Computed values

InGa4P5 in R3m (+2% uniaxial strain along [0001]) was studied in r²SCAN, where its εs equals 12.

Within PBEsol, CuPS3 in P42/mnm, no. 136 (P = 8 GPa) (remark: doubtful) is found to have an εs of 12.

Within PBEsol, Ca5B3O9F in Cm, no. 8 (+0.75% axial strain in the [010] direction) is found to have an εs of 12.

Ba2H2AtCl in P4mm, no. 99 was studied in PBEsol, where its εs equals 9.

diamond (C) (+2.4% axial strain in the [111] direction) was studied in PBEsol, where its εs equals 6. Experimentally, unstrained C (diamond, Fd-3m) has a static permittivity of 5.5 (298 K).

KRb2TeF in P4/mmm, no. 123 was studied in PBEsol, where its εs equals 11.

orthorhombic LaLuO3 was studied in r²SCAN, where its εs equals 32. Experimentally, it has a static permittivity of 22 (perovskite, single crystal).

Within PBEsol, LiK2BiCl6 in R3, no. 146 is found to have an εs of 15.

Sc3InY2N6 in P3m1 was studied in PBEsol (remark: doubtful), where its εs equals 59.

ZnBi2TiO6 in R3, no. 146 was studied in r2SCAN+D3(BJ)-ATM, where its εs equals 40.

Within r²SCAN, In2AlP2As in Cm, no. 8 is found to have an εs of 12.

Within r²SCAN, Cs3F2Br in P-3m1, no. 164 is found to have an εs of 8.

Tl2FBr in R-3m, no. 166 was studied in SG4, where its εs equals 37.

Within r²SCAN, LiAg2BiCl6 in R3, no. 146 is found to have an εs of 16.

Within r²SCAN, Zn3SSeTe in Cm, no. 8 is found to have an εs of 10.

LiSiNO in Pmmn, no. 59 was studied in r²SCAN, where its εs equals 16.

CsRbTe in P42/mmc was studied in PBEsol, where its εs equals 6.

Within PBEsol, KBiF4 in P4/mmm, no. 123 is found to have an εs of 49.

Sr3Al2As4 in C2/c (at 1 GPa) was studied in r²SCAN, where its εs equals 15.

Mg2SiO4 in P-3m1, no. 164 (+2.4% axial strain in the [1-100] direction) was studied in r2SCAN+D3(BJ), where its εs equals 8. In the lab, unstrained Mg2SiO4 (forsterite, orthorhombic, Pnma) shows a static permittivity of 6.2.

TlInCd2F4Cl2 in I4mm, no. 107 was studied in PBEsol, where its εs equals 18.

Within PBEsol, Zn2SnSe4 in I-4, no. 82 (P = 6 GPa) (remark: doubtful) is found to have an εs of 13.

Within r²SCAN, KScO2 in P63/mmc (on the lattice of KLuO2) is found to have an εs of 31.

Mg2AsN3 in Cmc21, no. 36 was studied in PBEsol, where its εs equals 9.

Sr2BiSbO6 in R-3, no. 148 was studied in r²SCAN, where its εs equals 30.

Within PBEsol, CsH2P in Cm is found to have an εs of 10.

Within r2SCAN+D3(BJ), KGeO6I in P312, no. 149 (+1.2% axial strain in the [1-100] direction) is found to have an εs of 7.

Within r²SCAN, ordered Sc0.25Ga0.25Al0.5N in Pmm2, no. 25 (+1% isotropic strain within the (001) plane) is found to have an εs of 10.

Within PBEsol, BaAl2Se2Te2 in Cccm, no. 66 (+2% strain along the [100] axis, no transverse cell relaxation) is found to have an εs of 10.

K2TlAsF6 in R3 was studied in r²SCAN, where its εs equals 20.

Within r²SCAN, AcTlSe2 in R-3m, no. 166 is found to have an εs of 20.

CdMgSTe in Pmm2 (-0.75% biaxial strain in the (100) plane) was studied in r²SCAN, where its εs equals 8.